First-principles data

crystal	symmetry	theory	result	experimental value
orthorhombic WMo3B4	Amm2	r2SCAN	per-atom electron population of the occupied W(5d) states 4.9; DOS-weighted average of E − EF over occupied W 5d states -4.14 eV; per-atom electron population of the occupied Mo(4d) states 5.2; DOS-weighted average of E − EF over occupied Mo 4d states -3.85 eV; per-atom electron population of the occupied B(2p) states 2.5; DOS-weighted average of E − EF over occupied B 2p states -5.65 eV	-
orthorhombic Eu2OI2	Ibam	r²SCAN+rVV10	atomic volume 29.7 Å³ per atom	-
rhombohedral Hf3TaAl8	R3m	r2SCAN	electronic density of states N(EF) with SO coupling 0.43 per eV per atom; cohesion energy calculated with SO coupling 4.97 eV atom⁻¹	-
orthorhombic Sr6InGa2	Immm	r2SCAN	nearest-neighbour Ga–Ga distance 2.50 Å; NN Sr–Ga separation 3.28 Å; NN Sr–In separation 3.55 Å	-
tetragonal Sc2MnPd	P4/mmm	r²SCAN + SOC	spin magnetization μ₀M 0.53 T	-
tetragonal Mg30CrSnO32	P4/mmm	r²SCAN+U	effective mass of holes in the a–b plane 29 m_0	-
monoclinic MnWO4	C2/c	r²SCAN+U	calculated density 7.04 g/cm^3	MnWO4 (huebnerite, P2/c): density = 7.18 g/cm³
rhombohedral MnAu12Al6	R-3	r2SCAN	average Mn Bader charge 1.06 e; average Au Bader charge -1.06 e; average Al Bader charge 1.95 e	-
hexagonal Gd2Co12P7	P-6	r2SCAN	Js 1.08 T; spin polarization at the Fermi level 76 %	-
tetragonal Cd2Ge7O16	P-4b2	r2SCAN	electron effective mass 0.31 m_0	-
orthorhombic CaCo5Si3	Cmcm	r2SCAN	NN Co–Si separation 2.19 Å; nearest-neighbour Co–Co distance 2.34 Å; NN Ca–Si separation 3.00 Å	-
hexagonal La3FeInS7	P6_3	r2SCAN	per-atom electron population of the occupied La(5d) states 1.7; per-atom electron population of the occupied La(4f) states 0.2; normalized first moment of the occupied La 4f projected density of states about the VBM -2.26 eV; per-atom electron population of the occupied Fe(3d) states 6.3; normalized first moment of the occupied Fe 3d projected density of states about the VBM -3.23 eV; per-atom electron population of the occupied In(5s) states 0.9	-